First-principles data

PBEsol run on Ni2InSn2, slab model of the (100) surface, ~9 Å thick ({100} of the parent tetragonal lattice), outermost Sn replaced by Bi (remark: doubtful) finished: mean density of states in a window of roughly ±0.2 eV centred on E_F = 0.525 states/eV per atom
rev-vdW-DF2 run on tetragonal Hf2IrSi2 (100) surface (P4/mbm, no. 127), 12.4 Å thick (remark: doubtful: it includes the strain energy of another functional's geometry) finished: specific surface energy = 2.24 J m⁻²
PBEsol run on Ruddlesden-Popper Ba2ZrO4 (I4/mmm, no. 139), Bi dopant on a Ba site (BiBa), 1/10 substitution finished: a-axis lattice constant = 4.180 angstrom, c = 13.31 angstrom, relative change in volume per atom = 0.265 %
PBEsol run on trigonal ordered Hg2NI0.75Cl0.25 (P-3m1, no. 164) finished: conduction-band effective mass = 0.24 m₀